{"formula": "Cl1 Gd1 H1 I1", "sg": "P63mc, #186", "xc": "r²SCAN+rVV10 shifted to the HSE06 gap", "refractive index at long wavelengths": 2.10, "electronic permittivity": 4.40, "refractive index at 589 nm": 2.15, "birefringence at long wavelengths": 0.068, "birefringence at 589 nm": 0.079, "Abbe number": 27}